| crystal | symmetry | functional | width of hyperbolic range [eV] | mean interband ε2 from 800 to 2500 nm |
|---|---|---|---|---|
| Ag5PTe6 | No. 12 | r2SCAN+rVV10 | 0.00 | 41 |
| Ta3GeC2 | No. 194 | r²SCAN | 0.00 | 60 |
| Hf2TiRh | P4/mmm | r²SCAN | 0.00 | 52 |
| Zn-In-Ga compound Zn2InGa3 | No. 12 | r²SCAN | 0.00 | 78 |
| yttrium platinum indium germanide (Y2Pt4In3Ge) | No. 115 | r²SCAN | 0.00 | 41 |
| Hf-Cu-Al compound Hf2Cu2Al | No. 127 | r²SCAN | 0.00 | 38 |
| Ca-Rh-Au compound Ca2RhAu | No. 123 | r²SCAN | 0.00 | 51 |
| ruthenium gallium germanide (Ru4Ga3Ge) | No. 47 | r²SCAN | 0.00 | 8.5 |
| Sr-Ni-Pt-Sn compound Sr2Ni3PtSn4 | No. 115 | r²SCAN | 0.00 | 38 |
| CaAg5Zn2 | Immm | r²SCAN | 0.00 | 45 |
| Y-Mg-Ir-Pd compound Y3Mg3IrPd2 | No. 189 | r²SCAN | 0.00 | 39 |
| Mg-Ru-Ga compound Mg4RuGa5 | No. 107 | r²SCAN | 0.00 | 43 |